First-principles data

## GaAs(110) (clean surface), Si atom (in Cl2HSi; bonded to H and 2 Cl, and to As of the surface) of reacted SiHCl3 (split into Cl2HSi (on As) and Cl (on Ga)), at a coverage of 0.74/nm²
r2SCAN on r2SCAN+rVV10 geometries results
remark: other products may be lower
Q_Bader of Si (ground state): 2.41 e
Bader charge of Si with the core hole (hole charge included): 1.49 e
core-hole-induced increase in the adsorbate's Bader electron count (overestimates CT): 0.89

## 4H-silicon carbide (space group P6_3mc), Sc atom occupying a Si lattice site paired with H at an interstitial site, 4H polytype, charge -2, on the Si site with 4 C at 1.88 to 1.89 Å, atom: Si with 4 C at 1.83 to 1.93 Å, 1.8 Å from the defect
r2SCAN results
QTAIM atomic charge of Si in the ground state: 2.75 e
Bader charge difference Δq of Si (defective minus pristine crystal): 0.01 e

## bare Si0.5Ge0.5(100), with buckled dimers (p(2×2)), surface Si atom (bonded to Si and Ge, and to 2 O of the adsorbate; 0.4 Å below the adsorbate-free surface's top heavy atom) beside reacted H2O2 (split into OH (on Ge and Si) and OH (on Si)), coverage 0.82 per nm²
r2SCAN on r2SCAN+rVV10 geometries results
remark: one random arrangement of the alloy; other products may be lower
Q_Bader of Si (ground state): 1.51 e
Bader charge of Si with the core hole (hole charge included): 1.02 e

## hexagonal lanthanum(III) oxide, Si atom occupying a La lattice site paired with a Si atom occupying a La lattice site, charge 0, atom: Si with 3 O at 1.72 to 1.81 Å and 1 La at 3.23 Å, part of the defect
r2SCAN results
QTAIM atomic charge of Si in the ground state: 1.79 e

## clean C54-TiSi2(001) slab, Si atom (bonded to 3 H and N, and to Ti of the surface) of intact adsorbed SiH3(NiPr2), at a coverage of 0.64/nm²
r2SCAN on r2SCAN+rVV10 geometries results
remark: the thin slab distorts; the surface is metastable, as it has a lower form; a bond of the surface opens
Q_Bader of Si (ground state): 2.06 e
Bader charge of Si with the core hole (hole charge included): 1.25 e
core-hole-induced increase in the adsorbate's Bader electron count (overestimates CT): 0.92

## TiTaN2 (space group I41/amd), Si on Ta's site, an ordered alloy
r2SCAN results
partial charge on silicon from Bader analysis: 3.05 e
Si magnetic moment: 0 μB
relaxation volume: -4.5 Å³
nearest Si–N separation: 1.88 angstrom

## bare NiSi (010) substrate (Pnma axes, b < a, c), surface Si atom (bonded to 4 Ni and Si, and to N of the adsorbate; 0.1 Å above the adsorbate-free surface's top heavy atom; one of 2 alike) beside intact adsorbed Zr(NMe2)4, at a coverage of 0.44/nm²
r2SCAN on r2SCAN+rVV10 geometries results
remark: the thin slab distorts; the surface is metastable, as it has a lower form; partly dissociated, with a bond stretched by over 18%
Q_Bader of Si (ground state): 0.86 e
Bader charge of Si with the core hole (hole charge included): 0.13 e
spread of the Si 2p3/2 initial-state shifts across like atoms (highest minus lowest): 0.06 eV

## W (space group Pm-3n), interstitial Si
r2SCAN results
partial charge on silicon from Bader analysis: 0.00 e
Si magnetic moment: 0 μB
relaxation volume: 17.2 Å³
nearest Si–W separation: 2.19 angstrom

## AlN(0001), with three F for every four top Al atoms, Si atom (bonded to 4 H) of intact adsorbed SiH4, coverage 1.00 per nm²
r2SCAN on r2SCAN+rVV10 geometries results
remark: the slab has an unscreened polarization field; a bond of the surface opens
Q_Bader of Si (ground state): 2.60 e
Bader charge of Si with the core hole (hole charge included): 1.77 e
core-hole-induced increase in the adsorbate's Bader electron count (overestimates CT): 0.16

## uncovered (0001) face of cobalt, Si atom (in SiH3; bonded to 3 H, and to 3 Co of the surface) of the adsorbed product of the step SiH3(NiPr2) → SiH3* + NiPr2*, at a coverage of 1.19/nm²
r2SCAN on r2SCAN+rVV10 geometries results
remark: the product may have lower forms
Q_Bader of Si (ground state): 1.62 e
Bader charge of Si with the core hole (hole charge included): 0.47 e
core-hole-induced increase in the adsorbate's Bader electron count (overestimates CT): 1.22

## bare w-ZnO(10-10), Si atom (in C3H9Si; bonded to 3 C, and to O of the surface) of reacted SiMe3Cl (split into C3H9Si (on O) and Cl (on Zn)), at a coverage of 0.75/nm²
r2SCAN on r2SCAN+rVV10 geometries results
remark: other products may be lower
Q_Bader of Si (ground state): 2.88 e
Bader charge of Si with the core hole (hole charge included): 2.14 e
core-hole-induced increase in the adsorbate's Bader electron count (overestimates CT): 0.28

## In0.5Ga0.5As(110) (clean surface), Si atom (in Cl5Si2; bonded to 3 Cl and Si) of reacted Si2Cl6 (split into Cl5Si2 (on As) and Cl (on Ga)), at a coverage of 0.69/nm²
r2SCAN on r2SCAN+rVV10 geometries results
remark: the alloy is an ordered stand-in; other products may be lower
Q_Bader of Si (ground state): 2.05 e
Bader charge of Si with the core hole (hole charge included): 1.36 e
core-hole-induced increase in the adsorbate's Bader electron count (overestimates CT): 0.41

## α-quartz silicon dioxide, Ga atom occupying a Si lattice site paired with Cu at an interstitial site, charge state 0
r2SCAN results
atoms-in-molecules (AIM) charge of one silicon atom 4.1 Å from the defect's center: 3.25 e

## hafnon (hafnium orthosilicate), La atom occupying a Hf lattice site paired with H at an interstitial site, charge 0, atom: Si with 4 O at 1.58 to 1.70 Å, 2.2 Å from the defect
r2SCAN results
QTAIM atomic charge of Si in the ground state: 3.19 e
Bader charge difference Δq of Si (defective minus pristine crystal): 0.00 e

## cobalt disilicide (space group Fm-3m), decohesion at a (111) layer of silicon atoms substituting for cobalt, fluorite-type structure, 2.05 Si per nm² or 1 per 4 primitive cells of the plane, neutral cell, cut between atomic planes 1.53 Å apart, with Si outermost on both sides, with Si in the crystal before cleaving
r2SCAN results
partial charge on silicon from Bader analysis: -0.81 e
nearest-neighbor Si-Si distance: 2.456 angstrom
expansion perpendicular to the sheet: 0.10 angstrom

## uncovered (111) face of rhodium, Si atom (bonded to 4 Br) of intact adsorbed SiBr4, at a coverage of 1.01/nm²
r2SCAN on r2SCAN+rVV10 geometries results
remark: at best metastable, as a reacted form is lower
Q_Bader of Si (ground state): 2.41 e
Bader charge of Si with the core hole (hole charge included): 1.01 e
core-hole-induced increase in the adsorbate's Bader electron count (overestimates CT): 1.11

## bare Mo(110), Si atom (bonded to 2 H and 2 N, and to 2 Mo of the surface) of intact adsorbed SiH2(NMe2)2, coverage 0.89 per nm²
r2SCAN on r2SCAN+rVV10 geometries results
Q_Bader of Si (ground state): 2.06 e
Bader charge of Si with the core hole (hole charge included): 1.32 e
core-hole-induced increase in the adsorbate's Bader electron count (overestimates CT): 0.92